Computed values

[SCAN+rVV10] barium aluminum niobate (Ba2AlNbO6) [P4/mmm]: E_form = -3.31 eV/atom
[MACE-MPA-0 (machine-learned potential)] Ga4AlSb5 [Imm2] (remark: without LO-TO splitting): top zone-centre optical mode = 284 cm-1
[HSE06] Zr4Fe2Ni2Bi3Sb [C2]: calculated lowest direct bandgap = 1.431 eV
[GFN1-xTB (tight binding)] ordered W0.75Mo0.25S0.75Se1.25 [P3m1], +1% biaxial strain in the (0001) plane (remark: doubtful: it relaxed to a cell whose proportions differ from the given one's by over 8%): volume per atom = 18.6 Å³ per atom
[TASK] Fr2MnI2Cl4 [I4/mmm], +1% biaxial strain in the (001) plane, other dimensions held: largest local magnetic moment (spin contribution) = 3.646 μ_B
[N12] CaAc2O4 [I4/mmm]: lowest ω_opt(Γ) (< 0 if imaginary) = -117.3 cm-1
[AK13] strontium orthosilicate (Sr2SiO4) [Fddd]: electron effective mass = 0.87 m_e
[r2SCAN] InB3AsPSb2 [P1]: mass per unit volume = 5.591 g/cm3, average nearest-neighbor distance ⟨d_NN⟩ = 2.152 angstrom, lattice constant a = 5.314 angstrom, b-axis length = 5.335 angstrom, c-axis lattice parameter = 6.348 angstrom, average nearest-neighbor distance around P (CN = 3) = 2.028 angstrom
[PBEsol] KMoCl6 [R-3] (remark: without LO-TO splitting): top zone-centre optical mode = 359 cm-1
[PBEsol] KAg2SbCl6 [R-3]: elastic constant C33 = 17.13 GPa, elastic constant C44 = 4.72 GPa, Poisson's ratio (Voigt–Reuss–Hill average) = 0.338, polycrystalline longitudinal sound velocity = 2.595 km s⁻¹, transverse elastic wave velocity in the polycrystal = 1.286 km s⁻¹, θ_D from elastic constants = 138.9 K
[HSE06] SrZrN2 [R-3m], +1.2% biaxial strain in the (0001) plane: calculated lowest direct bandgap = 1.724 eV, elastic strain energy = 4.793 meV/atom, mean biaxial stress (tension positive) = 4.528 GPa
[mBJ] ScGaAlN3 [P3m1], -1% uniaxial strain along [1-100]: calculated lowest direct bandgap = 2.806 eV
[PBEsol+D3(BJ)] MgAgAuGeS4 [I-4] (remark: doubtful: the cell and its end members may not have kept one structure): alloy formation enthalpy from the I-4 parent compounds MgAg2GeS4 and MgAu2GeS4 = 0.090 meV/atom
[r2SCAN] ThCr2Si2-type GdIr2Si2, +2% biaxial strain in the (001) plane: average DOS within approximately ±0.4 eV of the Fermi level = 0.315 states/eV per atom, frequency of the highest optical mode at Γ in the computed cell = 475.5 cm-1, largest local magnetic moment (spin contribution) = 7.151 μ_B, elastic strain energy = 16.19 meV/atom, mean biaxial stress (tension positive) = 7.519 GPa
[LDA] Mo6GeSi2 [P-62m]: E_form = -0.20 eV/atom
[PET-MAD-S 1.6 (machine-learned potential)] MgTi2B6 [P6/mmm]: lowest ω_opt(Γ) (< 0 if imaginary) = 310.8 cm-1
[r²SCAN+rVV10] Sr2As2O2S3 [C2/m]: E_form = -1.68 eV/atom
[r²SCAN+rVV10] WTe3Se8 [R-3m], at 1 GPa: volume per atom = 26.3 Å³ per atom
[PBEsol] Cs2OsO2F4 [C2/m], +2.4% uniaxial strain along [001]: lowest ω_opt(Γ) (< 0 if imaginary) = 48.72 cm-1
[r2SCAN] monoclinic cobalt diarsenide, -0.5% uniaxial strain along [010]: maximum first-shell bond length around cobalt = 2.398 angstrom, mean strain normal to the load axis = 0.081 %
[PBEsol] MgLaPtAu [R3m] (remark: without LO-TO splitting): top zone-centre optical mode = 285 cm-1
[PET-OMat-S (machine-learned potential)] MoRh3Ga2 [P4/mmm]: E_form = -0.48 eV/atom
[GW (G0W0 from r²SCAN)] Ba2Sr2P2O [I4/mmm], +1% biaxial strain in the (001) plane: calculated lowest direct bandgap = 1.524 eV
[r2SCAN] Cd6SnO8 [Fm-3m]: lattice constant a = 9.370 angstrom, mass per unit volume = 7.439 g/cm3, average nearest-neighbor distance ⟨d_NN⟩ = 2.222 angstrom